Calculated properties

Q: What does MACE-MPA-0 (machine-learned potential) give for HfAu4 [I4/m, tetragonal]?
A: The G_Hill is 34.07 GPa, the VRH-averaged elastic modulus E is 95.21 GPa, the C11 is 193.0 GPa, the C12 is 133.9 GPa, the C13 is 139.2 GPa and the C33 is 179.6 GPa.

Q: What does PET-MAD-S 1.6 (machine-learned potential) give for CsLiHgF6 [P312, trigonal]?
A: The G_Hill is 8.19 GPa, the VRH-averaged elastic modulus E is 22.26 GPa, the C11 is 36.86 GPa, the C12 is 21.44 GPa, the C13 is 18.74 GPa and the C33 is 44.32 GPa.

Task: estimate the PBEsol result for ordered BaSrTiTe1.5Se2.5 [P1, triclinic].
Answer: G_Hill 11.06 GPa, VRH-averaged elastic modulus E 28.84 GPa, highest Gamma-point phonon wavenumber of the calculated cell 366.2 1/cm, Hill-averaged Poisson ratio 0.304, speed of sound (longitudinal, polycrystalline) 2.816 km s⁻¹ and aggregate shear-wave velocity VS 1.495 km s⁻¹

Task: estimate the SevenNet-0 (machine-learned potential) result for Li4Sr3Sn2N6 [C2/m, monoclinic] (remark: doubtful: the cell is unstable against strain in DFT).
Answer: G_Hill 26.86 GPa, VRH-averaged elastic modulus E 71.41 GPa, Hill-averaged Poisson ratio 0.329, speed of sound (longitudinal, polycrystalline) 4.804 km s⁻¹, aggregate shear-wave velocity VS 2.424 km s⁻¹ and Debye temperature ΘD from the average sound velocity 329.4 K

Q: What does MACE-MPA-0 (machine-learned potential) give for BaPdS2O6 [C2/c, monoclinic]?
A: The G_Hill is 16.80 GPa, the VRH-averaged elastic modulus E is 43.52 GPa, the Hill-averaged Poisson ratio is 0.295, the speed of sound (longitudinal, polycrystalline) is 3.904 km s⁻¹, the aggregate shear-wave velocity VS is 2.103 km s⁻¹ and the Debye temperature ΘD from the average sound velocity is 268.4 K.

Q: What does PET-MAD-S 1.6 (machine-learned potential) give for LiTaN2 [I-42d]?
A: The G_Hill is 43.10 GPa, the VRH-averaged elastic modulus E is 110.0 GPa, the C11 is 107.4 GPa, the C12 is 53.42 GPa, the C13 is 69.91 GPa and the C33 is 156.8 GPa.

Q: What does PET-MAD-S 1.6 (machine-learned potential) give for Y3Zr3Sb2As4 [P-1, triclinic]?
A: The G_Hill is 54.69 GPa, the VRH-averaged elastic modulus E is 135.7 GPa, the highest Gamma-point phonon wavenumber of the calculated cell is 239.8 1/cm, the enthalpy of mixing ΔH_mix from the R-3m end members YZrSb2 and YZrAs2 is 8.975 meV per atom, the Hill-averaged Poisson ratio is 0.240 and the speed of sound (longitudinal, polycrystalline) is 5.034 km s⁻¹.

Q: What does PET-OMat-S (machine-learned potential) give for LiInSeTe [R3m, rhombohedral]?
A: The G_Hill is 9.22 GPa, the VRH-averaged elastic modulus E is 23.90 GPa, the C11 is 46.98 GPa, the C12 is 19.80 GPa, the C13 is 8.24 GPa and the C33 is 24.19 GPa.

Q: What does EAM (force field) give for MgWPd6 [P4/mmm, tetragonal]?
A: The G_Hill is 31.07 GPa, the VRH-averaged elastic modulus E is 86.44 GPa, the C11 is 152.6 GPa, the C12 is 115.8 GPa, the C13 is 125.1 GPa and the C33 is 154.7 GPa.

Q: What does r2SCAN give for Sc2InGaN4 [Cmmm]?
A: The G_Hill is 132.1 GPa, the VRH-averaged elastic modulus E is 324.8 GPa, the Hill-averaged Poisson ratio is 0.230, the speed of sound (longitudinal, polycrystalline) is 7.884 km s⁻¹ and the aggregate shear-wave velocity VS is 4.672 km s⁻¹.

Q: What does PET-OMat-S (machine-learned potential) give for VTaP2 [P-3m1]?
A: The G_Hill is 109.7 GPa, the VRH-averaged elastic modulus E is 269.0 GPa, the C11 is 228.5 GPa, the C12 is 84.49 GPa, the C13 is 142.6 GPa and the C33 is 346.2 GPa.

Q: What does MACE-MPA-0 (machine-learned potential) give for KLiCdO2 [P3m1, trigonal]?
A: The G_Hill is 26.48 GPa, the VRH-averaged elastic modulus E is 67.76 GPa, the C11 is 81.42 GPa, the C12 is 27.78 GPa, the C13 is 35.88 GPa and the C33 is 104.4 GPa.